monoclinic C2Ge3Si3Sn2 (space group C2), Al dopant on a Sn site, on 1 of 6 sublattice sites by PBEsol -> substitution energy -0.37 eV
trigonal Pt4S4Se3Te (space group P3m1), Ga dopant on a Pt site (next to 6 Se), on 1 of 12 sublattice sites by mTASK -> density of states within about 0.4 eV of the Fermi level 0.148 states/eV per atom